DFT results

gaseous BMe3(OH2)⁻, doublet, in loosely held pieces, anion of: aquatrimethylboron by ωB97X-D3(BJ) (remark: the ion is at best metastable) → shortest d(B–C) 1.638 Å, distance between B and O 1.541 Å
gaseous BMe2(OSiMe3)⁺, doublet, cation of: dimethyl(trimethylsiloxy)borane by ωB97X-D3(BJ) → minimum B–C distance between central atom and ligand 1.607 Å, longest B(center)–C(ligand) distance 1.718 Å, distance between B and O 1.269 Å, angle subtended at B by two C atoms 109 °, smallest carbon–boron–oxygen angle 120 °, maximum bond angle θ(C-B-O) 132 °
gaseous BCpCl2, name: dichloro(cyclopentadienyl)borane by ωB97X-D3(BJ) → minimum B–C distance between central atom and ligand 1.575 Å, longest B(center)–C(ligand) distance 3.375 Å, center-to-ligand B-Cl separation 1.755 Å, angle subtended at B by two Cl atoms 118 °, min ∠(Cl–B–Cp) 100 °, largest Cl–B–cyclopentadienyl angle 138 °
gaseous BCpMe2 by PBE0-D3(BJ) → min. d(B-C) (central atom–ligand) 1.562 Å, max. B-C bond length (central atom to ligand) 3.247 Å, intrinsic atomic orbital (IAO) charge of the central B atom 0.38 e, q(B) of the central atom from Bader analysis 1.96 e
gaseous BMe2(CH2tBu)⁺, doublet, cation of: dimethyl(neopentyl)borane by ωB97X-D3(BJ) → minimum B–C distance between central atom and ligand 1.536 Å, longest B(center)–C(ligand) distance 1.815 Å, smallest C–B–C bond angle 113 °, widest angle at boron between two B–C bonds 134 °
gaseous BEt⁺, doublet, rearranged, cation of: ethylboron by ωB97X-D3(BJ) → shortest d(B–C) 1.472 Å
gaseous BCpCl2⁻, doublet, anion of: dichloro(cyclopentadienyl)borane by ωB97X-D3(BJ) → minimum B–C distance between central atom and ligand 1.605 Å, longest B(center)–C(ligand) distance 3.070 Å, minimum B–Cl distance between central atom and ligand 1.841 Å, longest B(center)–Cl(ligand) distance 1.863 Å, angle subtended at B by two Cl atoms 112 °, min ∠(Cl–B–Cp) 101 °
gaseous BMe2(dmae), dmae: 2-dimethylaminoethoxo by PBE0-D3(BJ) → min. d(B-C) (central atom–ligand) 1.602 Å, max. B-C bond length (central atom to ligand) 1.617 Å, B-L bond length (L bound through O) 1.460 Å, B-L bond length (L bound through N) 1.722 Å, intrinsic atomic orbital (IAO) charge of the central B atom 0.34 e, q(B) of the central atom from Bader analysis 2.09 e
gaseous BMe2(OtBu)⁺, doublet, cation of: (tert-butoxy)dimethylborane by ωB97X-D3(BJ) → minimum B–C distance between central atom and ligand 1.614 Å, longest B(center)–C(ligand) distance 1.701 Å, distance between B and O 1.271 Å, angle subtended at B by two C atoms 109 °, smallest carbon–boron–oxygen angle 122 °, maximum bond angle θ(C-B-O) 129 °